Calculated properties

Within r2SCAN, FeIrO4 [I41md] is found to have a shear modulus G of 86 GPa and a modulus of elasticity of 229 GPa.

Zr2MoIn [P4/mmm] was studied in r2SCAN, where its net magnetic moment μ equals 0.00 μ_B/atom.